solution-phase oxidation by HO₂⁻ of the Si–Ge linkage in Si(OH)₃–Ge(GeH₃)₃ (a cluster mimicking SiGe, with water as solvent), stepwise oxidation mechanism, 3 additional explicit waters, etchant concentration 1 mol/L
functional: B3LYP-D4/C-PCM
remark: this method missed its lab check; a structure keeps a stray imaginary mode; ωB97M-V's barriers for Ge and SiGe are far above those from measured etch rates
ΔG at 25 °C from the lower to the upper of the two points defining the ωB97M-V barrier: 44.4 kJ mol⁻¹

SiF₃-SiH₂OH + HO₂⁻ reaction in water (Si–Si bond oxidation, silicon cluster model), stepwise oxidation mechanism, 3 additional explicit waters, etchant concentration 1 mol/L
functional: B3LYP-D4/C-PCM
remark: this method missed its lab check
ΔG at 25 °C from the lower to the upper of the two points defining the ωB97M-V barrier: 50.8 kJ mol⁻¹

reaction of the SiGe model cluster GeH₂(OH)-SiH₃ with OH⁻ and N(CH₃)₄⁺ in water that breaks the Ge–Si bond, 3 additional explicit water molecules, 1 M preassociated etchant, associative pathway
functional: B3LYP-D4/C-PCM
remark: this method missed its lab check; ωB97M-V's barriers for Ge and SiGe are far above those from measured etch rates
ΔG at 25 °C from the lower to the upper of the two points defining the ωB97M-V barrier: 104.2 kJ mol⁻¹

the aqueous cleavage of the Si-H bond of Si-H at a corner of a ten-atom cage cut from silicon and capped with H, as on a (111) face (a cluster model of silicon) by NH2O⁻, 3 further explicit waters, etchant at 1 mol/L, associative path
functional: B3LYP-D4/C-PCM
remark: this method missed its lab check
ΔG at 25 °C from the lower to the upper of the two points defining the ωB97M-V barrier: 116.7 kJ mol⁻¹

aqueous cleavage of the Si-Si bond of SiH(OH)-Si on an edge of a ten-atom cage cut from silicon and capped with H, as on a (100) face (a cluster model of silicon) by acid hydrolysis with H3O⁺, extra explicit H2O: 3, etchant: 1 mol/L, pathway: direct, no adduct
functional: B3LYP-D4/C-PCM
remark: this method missed its lab check; probably too high, as the hydronium must stay beside the bond
ΔG at 25 °C from the lower to the upper of the two points defining the ωB97M-V barrier: 151.1 kJ mol⁻¹

aqueous cleavage of the Si-As bond of SiH2(OH)-AsH2 (a cluster model of arsenic-doped silicon) by HF2⁻ with NH4⁺, 3 additional explicit water molecules, 1 M preassociated etchant, associative pathway
functional: B3LYP-D4/C-PCM
remark: this method missed its lab check
ΔG at 25 °C from the lower to the upper of the two points defining the ωB97M-V barrier: 55.9 kJ mol⁻¹

H₃PO₄-mediated Si–N bond cleavage in the SiF₃-NHSiH₃ cluster model of SiN_x in water, 6 additional explicit H₂O, etchant at 1 mol L⁻¹, associative reaction path
functional: B3LYP-D4/C-PCM
remark: this method missed its lab check; ωB97M-V's Si-N barriers are far below those from measured etch rates
ΔG at 25 °C from the lower to the upper of the two points defining the ωB97M-V barrier: 39.4 kJ mol⁻¹

Si–N bond scission by aqueous HF/CH3COOH in the SiN_x model cluster SiF₃-N(SiH₃)₂, 3 additional explicit water molecules, 1 M preassociated etchant, associative pathway
functional: B3LYP-D4/C-PCM
remark: this method missed its lab check; another of the molecules may react from a side branch more easily; ωB97M-V's Si-N barriers are far below those from measured etch rates
ΔG at 25 °C from the lower to the upper of the two points defining the ωB97M-V barrier: 29.7 kJ mol⁻¹

oxidative reaction of HOCl with the Si–H bond of the silicon model cluster SiH(SiH₃)₂–H in aqueous medium, +3 explicit H2O, 1 M etchant, 1-step oxidation
functional: B3LYP-D4/C-PCM
remark: this method missed its lab check; only the oxidant's O transfer was searched, and its Cl transfer may be much faster
ΔG at 25 °C from the lower to the upper of the two points defining the ωB97M-V barrier: 112.3 kJ mol⁻¹

breaking of the Ga-N bond in a cluster model of GaN, GaF₂(H₂O)-NHGa(OH)₂(H₂O), on reaction with H₃PO₄ in the aqueous phase, 3 extra explicit H2O, [etchant] = 1 M, incoming ligand coordinates to the metal first
functional: B3LYP-D4/C-PCM
remark: this method missed its lab check; the metal has fewer neighbors than in many solids, so may react far more easily than its film; the metal may hold too few waters; ωB97M-V's barriers on metals are below measured ones; forms with a further bridge, which can be much lower, were left out
ΔG at 25 °C from the lower to the upper of the two points defining the ωB97M-V barrier: 67.6 kJ mol⁻¹

F⁻-induced rupture of the Si–Si bond in the model silicon cluster SiHF₂-SiH₃ in water with NH₄⁺ present, 3 additional explicit water molecules, 1 M preassociated etchant, associative pathway
functional: B3LYP-D4/C-PCM
remark: this method missed its lab check
ΔG at 25 °C from the lower to the upper of the two points defining the ωB97M-V barrier: 93.6 kJ mol⁻¹

Si-H bond oxidation by H₂O₂ in water (SiGe cluster model Si(GeH₃)(SiH₃)₂-H), stepwise oxidation mechanism, 3 additional explicit waters, etchant concentration 1 mol/L
functional: B3LYP-D4/C-PCM
remark: this method missed its lab check
ΔG at 25 °C from the lower to the upper of the two points defining the ωB97M-V barrier: 136.5 kJ mol⁻¹

the aqueous cleavage of the Si-Sb bond of Si(OH)3-SbH2 (a cluster model of antimony-doped silicon) by OH⁻, 3 further explicit waters, etchant at 1 mol/L, associative path
functional: B3LYP-D4/C-PCM
remark: this method missed its lab check
ΔG at 25 °C from the lower to the upper of the two points defining the ωB97M-V barrier: 66.5 kJ mol⁻¹

wet-etch step in which aqueous OH⁻ breaks the SiH-Si bond at a Si(111)-like corner of the H-capped Si10 cage, 3 additional explicit H₂O, etchant at 1 mol L⁻¹, associative reaction path
functional: B3LYP-D4/C-PCM
remark: this method missed its lab check
ΔG at 25 °C from the lower to the upper of the two points defining the ωB97M-V barrier: 67.5 kJ mol⁻¹

aqueous reaction of the OH⁻ ion with Al(OH)₂(H₂O)–OSi(OH)₃ (a molecular model of aluminum silicate) to cleave the Al–O linkage, reactants plus 3 explicit H2O, etchant conc. 1 M, hydrolysis route
functional: B3LYP-D4/C-PCM
remark: this method missed its lab check; the metal has fewer neighbors than in many solids, so may react far more easily than its film; the metal may hold too few waters; ωB97M-V's barriers on metals are below measured ones; forms with a further bridge, which can be much lower, were left out
ΔG at 25 °C from the lower to the upper of the two points defining the ωB97M-V barrier: 61.5 kJ mol⁻¹

aqueous cleavage of the Si-N bond of SiCl(OH)2-NHSiH3 (a cluster model of nitride with leftover Cl) by H3PO4 with H3O⁺, 3 additional explicit water molecules, 1 M preassociated etchant, associative pathway
functional: B3LYP-D4/C-PCM
remark: this method missed its lab check; ωB97M-V's Si-N barriers are far below those from measured etch rates
ΔG at 25 °C from the lower to the upper of the two points defining the ωB97M-V barrier: 33.2 kJ mol⁻¹